compound  system  functional  remark  result
gas-phase reaction MoBr3 → MoBr2 + Br  -  ωB97M(2)//PBE0-D3(BJ)  not checked against measurements  ΔH_298K of reaction 325.4 kJ/mol
gas-phase reaction MoH2Cp2 → MoHCp2 + H  -  RPBE//PBE0-D3(BJ)  not checked against measurements  ΔH_298K of reaction 259.6 kJ/mol
reaction of TiBr4 with SiHCl3 to form Ti(SiCl3)Br3 and HBr in the gas phase  -  PW6B95-D3(BJ)//ωB97X-D3(BJ)  not checked against measurements  298 K reaction enthalpy 150.1 kJ/mol
gas-phase reaction Al(CH3)2Cl → Al(CH2)Cl + CH4  -  RPBE//PBE0-D3(BJ)  not checked against measurements  ΔH_298K of reaction 254.1 kJ/mol
gas-phase reaction SiHMe(OEt)2 → SiH2Me(OEt) + MeCHO  -  r2SCAN-D4//PBE0-D3(BJ)  not checked against measurements  ΔH_298K for the reaction 178.0 kJ/mol
gas-phase reaction Al(N(CH3)2)3 → Al(N(CH3)2) + CH3N(CH3)N(CH3)CH3  -  r2SCAN-D4//PBE0-D3(BJ)  not checked against measurements  ΔH_298K of reaction 368.6 kJ/mol
gas-phase reaction GeMe3(OEt) → GeMe3(OH) + C2H4  -  ωB97M(2)//PBE0-D3(BJ)  not checked against measurements  ΔH_298K for the reaction 59.0 kJ/mol
gas-phase reaction Ti(iBu)Cl3 → TiHCl3 + Me2C=CH2  -  CCSD(T)//PBE0-D3(BJ)  not checked against measurements  ΔH_298K for the reaction 133.0 kJ/mol
gas-phase oxidative-addition pathway from IrH(CO)3 + H2O to IrH2(OH)(CO)3  -  PW6B95-D3(BJ)//ωB97X-D3(BJ)  the same calculation in ωB97M-V missed its lab check on transition metals' reaction enthalpies  298 K reaction enthalpy 24.5 kJ/mol
the gas-phase abstraction MoCl5 + H → MoCl4 + HCl  -  PBE0-D3(BJ)//ωB97X-D3(BJ)  the same calculation in ωB97M-V missed its lab check on transition metals' reaction enthalpies  298 K reaction enthalpy -243.8 kJ/mol
the gas-phase reaction WO2(OiPr)2 → WO2(OH)(OiPr) + propene  -  PBE0-D3(BJ)  not checked against measurements  ΔH_298K for the reaction 83.6 kJ/mol; reaction entropy change at 298 K, 1 bar 186 J/(mol K)
gas-phase reaction Hf(MeCp)2Me(OMe) + NH3 → Hf(MeCp)Me(NH2)(OMe) + MeCpH  -  PBE0-D3(BJ)  not checked against measurements  ΔH_298K for the reaction 68.2 kJ/mol; reaction entropy change at 298 K, 1 bar 58 J/(mol K)
gas-phase reaction Al(N(CH3)2)2(CH3) → Al(N(CH3)2)(CH3N)(CH3) + CH3  -  optB88-vdW//PBE0-D3(BJ)  not checked against measurements  ΔH_298K of reaction 344.7 kJ/mol
gas-phase reaction AlH2(CH3CH(CH3)O) → AlH3 + CH3C(CH3)O  -  ωB97M(2)//PBE0-D3(BJ)  the same calculation in ωB97M-V missed its lab check  ΔH_298K of reaction 185.7 kJ/mol
gas-phase protolysis CoCp(CO)2 + N2H4 → Co(NH2NH)(CO)2 + CpH  -  PW6B95-D3(BJ)//ωB97X-D3(BJ)  the same calculation in ωB97M-V missed its lab check on transition metals' reaction enthalpies  298 K reaction enthalpy 112.8 kJ/mol
the gas-phase reaction SiH3Br → SiHBr + H2  -  ωB97M(2)//PBE0-D3(BJ)  not checked against measurements  ΔH_298K of reaction 193.5 kJ/mol
the gas-phase ligand exchange TaF5 + AlH(CH3)2 → TaHF4 + Al(CH3)2F  -  PW6B95-D3(BJ)//ωB97X-D3(BJ)  not checked against measurements  298 K reaction enthalpy -26.0 kJ/mol
gas-phase reaction Ir(acac)(CO)2 + H2 → IrH(CO)2 + Hacac  acac: acetylacetonato  r2SCAN-D4//PBE0-D3(BJ)  not checked against measurements  ΔH_298K for the reaction 191.2 kJ/mol
gas-phase reaction AlCl2F → AlCl2 + F  -  ωB97M-V//PBE0-D3(BJ)  not checked against measurements  ΔH_298K of reaction 641.7 kJ/mol
gas-phase reaction SiCl3OCH(CH3)2 → SiCl3OCHCH3 + CH3  -  r2SCAN-D4//PBE0-D3(BJ)  not checked against measurements  ΔH_298K of reaction 335.7 kJ/mol
gas-phase ligand exchange Al(CH3CH(CH3)O)(CH3)2 + SiH3N(CH3)2 → Al(N(CH3)2)(CH3)2 + SiH3OCH(CH3)2  -  PW6B95-D3(BJ)//ωB97X-D3(BJ)  not checked against measurements  298 K reaction enthalpy 5.4 kJ/mol
gas-phase reaction Ti(NHtBu)4 → Ti(NH2)(NHtBu)3 + Me2C=CH2  -  r2SCAN-D4//PBE0-D3(BJ)  not checked against measurements  ΔH_298K for the reaction 64.9 kJ/mol
gas-phase reaction HfF3 → HfF2 + F  -  r2SCAN+rVV10//PBE0-D3(BJ)  not checked against measurements  ΔH_298K of reaction 673.7 kJ/mol
gas-phase reaction Hf(N(CH3)2)3Cp + SiH3NHSiH3 → Hf(N(SiH3)2)(N(CH3)2)2Cp + HN(CH3)2  second reactant: a molecular model of an imide bridge; surface modeled: silicon nitride  PW6B95-D3(BJ)//ωB97X-D3(BJ)  not checked against measurements  298 K reaction enthalpy -42.9 kJ/mol